Computed values

Q: What does vdW-DF-cx give for Pt2In intermetallic in No. 2?
A: The D(E) averaged from about 0.4 eV below to about 0.4 eV above EF is 0.392 states/eV per atom.